Q: What does DFT-r2SCAN give for a Zn atom (bonded to 5 O at 1.94 to 2.32 Å) in InGaZnO₄ (amorphous, quench rate = 3 K/ps) (sample 5, generated by quenching, no defect introduced) (remark: such values missed their lab check; a learned potential made the glass)?
A: The ⁶⁷Zn NMR quadrupolar coupling parameter C_Q is -14.9 MHz and the quadrupolar asymmetry is 0.47.